Calculated properties

r2SCAN+rVV10 gives a gain peak (mostly the symmetric C-H stretch of CH3 bonded to Si) in the infrared difference spectrum (after less before, reacting groups only, field normal to the surface, 20 cm-1 line width) of the step O-H* + SiMe3(NMe2) → O-SiMe3* + HNMe2 on hydroxylated α-cristobalite SiO2(101) (single silanols, 4.9 OH/nm²) (supercell cross-section 1.6 nm²) (remark: such values missed their lab check in r2SCAN+rVV10; the product may have lower forms) a harmonic frequency of 3012 cm⁻¹.